{"compound": "HfIrCuAl", "space_group": "F-43m, No. 216", "system": "vanadium substituting for hafnium, substitution level 1/8", "method": "r2SCAN+SOC", "substitution energy E_sub [eV]": 0.84}